Computed values

- gaseous Ru(NH2)3, name: triamidoruthenium: G0W0@ωB97X-D3(BJ)//ωB97X-D3(BJ) (remark: not checked against measurements) ionisation energy of occupied level 7, counted from the highest, degenerate levels grouped 13.5 eV, ionisation energy of occupied level 8, counted from the highest, degenerate levels grouped 16.0 eV, ionisation energy of occupied level 9, counted from the highest, degenerate levels grouped 25.5 eV
- gaseous ZnMe, name: methylzinc: G0W0@ωB97X-D3(BJ)//ωB97X-D3(BJ) (remark: not checked against measurements) ionisation energy of occupied level 7, counted from the highest, degenerate levels grouped 21.8 eV
- gaseous GaCl2(PH3), name: dichloro(phosphine)gallium: G0W0@ωB97X-D3(BJ)//ωB97X-D3(BJ) (remark: not checked against measurements) ionisation energy of occupied level 7, counted from the highest, degenerate levels grouped 12.3 eV, ionisation energy of occupied level 8, counted from the highest, degenerate levels grouped 12.4 eV, ionisation energy of occupied level 9, counted from the highest, degenerate levels grouped 12.6 eV, ionisation energy of occupied level 10, counted from the highest, degenerate levels grouped 15.0 eV, ionisation energy of occupied level 11, counted from the highest, degenerate levels grouped 15.3 eV, ionisation energy of occupied level 12, counted from the highest, degenerate levels grouped 15.4 eV
- gaseous NO, name: nitric oxide: G0W0@ωB97X-D3(BJ)//ωB97X-D3(BJ) (remark: not checked against measurements) ionisation energy of occupied level 7, counted from the highest, degenerate levels grouped 22.0 eV, ionisation energy of occupied level 8, counted from the highest, degenerate levels grouped 23.2 eV, ionisation energy of occupied level 9, counted from the highest, degenerate levels grouped 37.7 eV
- gaseous YMeCl2, name: dichloro(methyl)yttrium: G0W0@ωB97X-D3(BJ)//ωB97X-D3(BJ) (remark: not checked against measurements) ionisation energy of occupied level 7, counted from the highest, degenerate levels grouped 21.5 eV, ionisation energy of occupied level 8, counted from the highest, degenerate levels grouped 23.9 eV, ionisation energy of occupied level 9, counted from the highest, degenerate levels grouped 33.6 eV
- gaseous GeCl2(OMe2), name: dichloro(dimethyl ether)germanium: G0W0@ωB97X-D3(BJ)//ωB97X-D3(BJ) ionisation energy of occupied level 7, counted from the highest, degenerate levels grouped 12.7 eV, ionisation energy of occupied level 8, counted from the highest, degenerate levels grouped 13.8 eV, ionisation energy of occupied level 9, counted from the highest, degenerate levels grouped 14.8 eV, ionisation energy of occupied level 10, counted from the highest, degenerate levels grouped 15.4 eV, ionisation energy of occupied level 11, counted from the highest, degenerate levels grouped 16.1 eV, ionisation energy of occupied level 12, counted from the highest, degenerate levels grouped 17.5 eV
- gaseous SiMeCl2, name: dichloro(methyl)silicon: G0W0@ωB97X-D3(BJ)//ωB97X-D3(BJ) (remark: not checked against measurements) ionisation energy of occupied level 7, counted from the highest, degenerate levels grouped 13.9 eV, ionisation energy of occupied level 8, counted from the highest, degenerate levels grouped 15.1 eV, ionisation energy of occupied level 9, counted from the highest, degenerate levels grouped 15.3 eV, ionisation energy of occupied level 10, counted from the highest, degenerate levels grouped 16.7 eV, ionisation energy of occupied level 11, counted from the highest, degenerate levels grouped 17.2 eV, ionisation energy of occupied level 12, counted from the highest, degenerate levels grouped 23.3 eV
- gaseous BMe(OEt), name: ethoxo(methyl)boron: G0W0@ωB97X-D3(BJ)//ωB97X-D3(BJ) (remark: not checked against measurements) ionisation energy of occupied level 7, counted from the highest, degenerate levels grouped 13.9 eV, ionisation energy of occupied level 8, counted from the highest, degenerate levels grouped 14.1 eV, ionisation energy of occupied level 9, counted from the highest, degenerate levels grouped 14.2 eV, ionisation energy of occupied level 10, counted from the highest, degenerate levels grouped 14.3 eV, ionisation energy of occupied level 11, counted from the highest, degenerate levels grouped 14.6 eV, ionisation energy of occupied level 12, counted from the highest, degenerate levels grouped 15.2 eV
- gaseous WBr2, name: tungsten dibromide: G0W0@ωB97X-D3(BJ)//ωB97X-D3(BJ) (remark: not checked against measurements) ionisation energy of occupied level 7, counted from the highest, degenerate levels grouped 12.0 eV, ionisation energy of occupied level 8, counted from the highest, degenerate levels grouped 13.0 eV, ionisation energy of occupied level 9, counted from the highest, degenerate levels grouped 13.3 eV, ionisation energy of occupied level 10, counted from the highest, degenerate levels grouped 23.8 eV
- gaseous RhOBr, name: bromooxorhodium: G0W0@ωB97X-D3(BJ)//ωB97X-D3(BJ) (remark: not checked against measurements) ionisation energy of occupied level 7, counted from the highest, degenerate levels grouped 10.9 eV, ionisation energy of occupied level 8, counted from the highest, degenerate levels grouped 11.5 eV, ionisation energy of occupied level 9, counted from the highest, degenerate levels grouped 12.1 eV, ionisation energy of occupied level 10, counted from the highest, degenerate levels grouped 12.1 eV, ionisation energy of occupied level 11, counted from the highest, degenerate levels grouped 12.5 eV, ionisation energy of occupied level 12, counted from the highest, degenerate levels grouped 13.4 eV
- gaseous IrBr(CO), name: bromo(carbonyl)iridium: G0W0@ωB97X-D3(BJ)//ωB97X-D3(BJ) (remark: not checked against measurements) ionisation energy of occupied level 7, counted from the highest, degenerate levels grouped 11.5 eV, ionisation energy of occupied level 8, counted from the highest, degenerate levels grouped 11.6 eV, ionisation energy of occupied level 9, counted from the highest, degenerate levels grouped 12.0 eV, ionisation energy of occupied level 10, counted from the highest, degenerate levels grouped 12.0 eV, ionisation energy of occupied level 11, counted from the highest, degenerate levels grouped 16.6 eV, ionisation energy of occupied level 12, counted from the highest, degenerate levels grouped 17.2 eV
- gaseous S(NEtMe)2, name: bis(ethylmethylamido)sulfur: G0W0@ωB97X-D3(BJ)//ωB97X-D3(BJ) ionisation energy of occupied level 7, counted from the highest, degenerate levels grouped 13.3 eV, ionisation energy of occupied level 8, counted from the highest, degenerate levels grouped 13.6 eV, ionisation energy of occupied level 9, counted from the highest, degenerate levels grouped 13.9 eV, ionisation energy of occupied level 10, counted from the highest, degenerate levels grouped 14.3 eV, ionisation energy of occupied level 11, counted from the highest, degenerate levels grouped 14.6 eV, ionisation energy of occupied level 12, counted from the highest, degenerate levels grouped 15.0 eV
- gaseous NbCl4, name: niobium tetrachloride: G0W0@ωB97X-D3(BJ)//ωB97X-D3(BJ) (remark: not checked against measurements) ionisation energy of occupied level 7, counted from the highest, degenerate levels grouped 14.0 eV, ionisation energy of occupied level 8, counted from the highest, degenerate levels grouped 14.0 eV, ionisation energy of occupied level 9, counted from the highest, degenerate levels grouped 24.9 eV, ionisation energy of occupied level 10, counted from the highest, degenerate levels grouped 25.3 eV
- gaseous Co(NMe2), name: (dimethylamido)cobalt: G0W0@ωB97X-D3(BJ)//ωB97X-D3(BJ) (remark: not checked against measurements; a ground state's spin is unsure; spin-contaminated) ionisation energy of occupied level 7, counted from the highest, degenerate levels grouped 9.6 eV, ionisation energy of occupied level 8, counted from the highest, degenerate levels grouped 9.8 eV, ionisation energy of occupied level 9, counted from the highest, degenerate levels grouped 10.6 eV, ionisation energy of occupied level 10, counted from the highest, degenerate levels grouped 10.9 eV, ionisation energy of occupied level 11, counted from the highest, degenerate levels grouped 11.1 eV, ionisation energy of occupied level 12, counted from the highest, degenerate levels grouped 11.7 eV
- gaseous P(OH)3, name: trihydroxyphosphine: G0W0@ωB97X-D3(BJ)//ωB97X-D3(BJ) ionisation energy of occupied level 7, counted from the highest, degenerate levels grouped 18.3 eV, ionisation energy of occupied level 8, counted from the highest, degenerate levels grouped 18.8 eV
- gaseous Cu(acac)(PF3), name: (acetylacetonato)(trifluorophosphine)copper: G0W0@ωB97X-D3(BJ)//ωB97X-D3(BJ) (remark: not checked against measurements) ionisation energy of occupied level 7, counted from the highest, degenerate levels grouped 10.9 eV, ionisation energy of occupied level 8, counted from the highest, degenerate levels grouped 12.3 eV, ionisation energy of occupied level 9, counted from the highest, degenerate levels grouped 12.9 eV, ionisation energy of occupied level 10, counted from the highest, degenerate levels grouped 13.6 eV, ionisation energy of occupied level 11, counted from the highest, degenerate levels grouped 13.7 eV, ionisation energy of occupied level 12, counted from the highest, degenerate levels grouped 14.1 eV
- gaseous VCl3(SH), name: trichloro(sulfanyl)vanadium: G0W0@ωB97X-D3(BJ)//ωB97X-D3(BJ) (remark: not checked against measurements) ionisation energy of occupied level 7, counted from the highest, degenerate levels grouped 12.6 eV, ionisation energy of occupied level 8, counted from the highest, degenerate levels grouped 12.9 eV, ionisation energy of occupied level 9, counted from the highest, degenerate levels grouped 12.9 eV, ionisation energy of occupied level 10, counted from the highest, degenerate levels grouped 13.0 eV, ionisation energy of occupied level 11, counted from the highest, degenerate levels grouped 13.1 eV, ionisation energy of occupied level 12, counted from the highest, degenerate levels grouped 13.5 eV
- gaseous PtMe3, name: trimethylplatinum: G0W0@ωB97X-D3(BJ)//ωB97X-D3(BJ) (remark: not checked against measurements) ionisation energy of occupied level 7, counted from the highest, degenerate levels grouped 11.1 eV, ionisation energy of occupied level 8, counted from the highest, degenerate levels grouped 11.6 eV, ionisation energy of occupied level 9, counted from the highest, degenerate levels grouped 12.1 eV, ionisation energy of occupied level 10, counted from the highest, degenerate levels grouped 12.2 eV, ionisation energy of occupied level 11, counted from the highest, degenerate levels grouped 12.6 eV, ionisation energy of occupied level 12, counted from the highest, degenerate levels grouped 13.7 eV
- gaseous CoClBr, name: bromochlorocobalt: G0W0@ωB97X-D3(BJ)//ωB97X-D3(BJ) (remark: not checked against measurements) ionisation energy of occupied level 7, counted from the highest, degenerate levels grouped 12.6 eV, ionisation energy of occupied level 8, counted from the highest, degenerate levels grouped 12.7 eV, ionisation energy of occupied level 9, counted from the highest, degenerate levels grouped 14.4 eV, ionisation energy of occupied level 10, counted from the highest, degenerate levels grouped 14.8 eV, ionisation energy of occupied level 11, counted from the highest, degenerate levels grouped 15.5 eV, ionisation energy of occupied level 12, counted from the highest, degenerate levels grouped 15.7 eV
- gaseous RhOI, name: iodooxorhodium: G0W0@ωB97X-D3(BJ)//ωB97X-D3(BJ) (remark: not checked against measurements) ionisation energy of occupied level 7, counted from the highest, degenerate levels grouped 11.5 eV, ionisation energy of occupied level 8, counted from the highest, degenerate levels grouped 11.7 eV, ionisation energy of occupied level 9, counted from the highest, degenerate levels grouped 12.0 eV, ionisation energy of occupied level 10, counted from the highest, degenerate levels grouped 13.2 eV, ionisation energy of occupied level 11, counted from the highest, degenerate levels grouped 13.6 eV, ionisation energy of occupied level 12, counted from the highest, degenerate levels grouped 14.6 eV
- gaseous ZrCl3(OtBu), name: (tert-butoxo)trichlorozirconium: G0W0@ωB97X-D3(BJ)//ωB97X-D3(BJ) (remark: not checked against measurements) ionisation energy of occupied level 7, counted from the highest, degenerate levels grouped 13.1 eV, ionisation energy of occupied level 8, counted from the highest, degenerate levels grouped 13.4 eV, ionisation energy of occupied level 9, counted from the highest, degenerate levels grouped 13.7 eV, ionisation energy of occupied level 10, counted from the highest, degenerate levels grouped 14.0 eV, ionisation energy of occupied level 11, counted from the highest, degenerate levels grouped 14.7 eV, ionisation energy of occupied level 12, counted from the highest, degenerate levels grouped 16.1 eV
- gaseous Fe(O2CH), name: (formato)iron: G0W0@ωB97X-D3(BJ)//ωB97X-D3(BJ) (remark: not checked against measurements; a ground state's spin is unsure) ionisation energy of occupied level 7, counted from the highest, degenerate levels grouped 12.6 eV, ionisation energy of occupied level 8, counted from the highest, degenerate levels grouped 13.4 eV, ionisation energy of occupied level 9, counted from the highest, degenerate levels grouped 14.3 eV, ionisation energy of occupied level 10, counted from the highest, degenerate levels grouped 14.6 eV, ionisation energy of occupied level 11, counted from the highest, degenerate levels grouped 14.8 eV, ionisation energy of occupied level 12, counted from the highest, degenerate levels grouped 15.6 eV
- gaseous ReO2, name: rhenium dioxide: G0W0@ωB97X-D3(BJ)//ωB97X-D3(BJ) (remark: not checked against measurements) ionisation energy of occupied level 7, counted from the highest, degenerate levels grouped 14.1 eV, ionisation energy of occupied level 8, counted from the highest, degenerate levels grouped 14.4 eV, ionisation energy of occupied level 9, counted from the highest, degenerate levels grouped 14.7 eV, ionisation energy of occupied level 10, counted from the highest, degenerate levels grouped 14.9 eV, ionisation energy of occupied level 11, counted from the highest, degenerate levels grouped 15.4 eV, ionisation energy of occupied level 12, counted from the highest, degenerate levels grouped 28.4 eV
- gaseous C2F4, name: tetrafluoroethylene: G0W0@ωB97X-D3(BJ)//ωB97X-D3(BJ) ionisation energy of occupied level 7, counted from the highest, degenerate levels grouped 19.4 eV, ionisation energy of occupied level 8, counted from the highest, degenerate levels grouped 19.7 eV